Computed values

OFR2 predicts that a neutral Si vacancy (site 1 of 3) in MoSiC2 (space group P1) (24-atom cell, from the pure elements) (remark: doubtful: it includes the strain energy of another functional's geometry) has a ΔEf of 4.68 eV. optPBE-vdW gives a neutral nitrogen interstitial defect (N_i) in FeHf6Ge2 (space group P31m) (27-site supercell) a mean density of states in a window of roughly ±0.4 eV centred on EF of 0.798 states/eV per atom. r²SCAN gives the (001) surface of Sc6Ru5Sn (space group Immm) (13.5 Å film) a WF of 3.94 eV. r²SCAN-L gives K4IBrCl2F4 (space group Amm2) an effective mass of electrons of 1.56 m_0. HSE06 predicts that oxygen on the fluorine site (O_F) (site 1 of 3) in ZnCuF5 (space group C2/c) (1 out of 20) (remark: not the ground state) has a calculated occupied-unoccupied gap of 2.257 eV, a net spin magnetic moment per cell of 9 Bohr magnetons and a maximum atom-resolved spin moment of 1.328 Bohr magnetons. r²SCAN predicts that phosphorus on the oxygen site (P_O) (5-fold site) in orthorhombic SnSrO3 (space group Pnma) (1 out of 24) has a calculated widest band gap in the vicinity of the Fermi level of 0.962 eV and a calculated occupied-unoccupied gap of 0.962 eV. Experiment gives undoped SnSrO3 (Pnma) a band gap of 4.0 eV (approximate value). PET-MAD-S 1.6 (machine-learned potential) gives a (10-10)-oriented Sn6In2CuAu3 surface (space group P-3m1) (3.8-Å-thick slab) a specific surface energy of 0.49 J m⁻². PBEsol predicts that a (110)-oriented Pd2ZrMg surface (space group Fm-3m) (4.6-Å-thick slab) has a WF of 3.90 eV. r²SCAN+SOC predicts that a (100)-oriented Al3CuRu2 surface (space group P4/nmm) (6.3-Å-thick slab) has a specific surface energy of 1.96 J m⁻². HISS gives ZnCo2Y2 (space group Immm) a mean density of states in a window of roughly ±0.2 eV centred on EF of 0.365 states/eV per atom. HSE06 predicts that a (11-20) film of InAu4Sc2Mg (roughly 12 Å in thickness, corresponding to a {110} face of the cubic parent) has a calculated energy band gap of 0.00 eV. LDA gives a (10-10)-oriented Al6MnSi2 surface (space group P-62m) (11.8-Å-thick slab) a WF of 3.84 eV.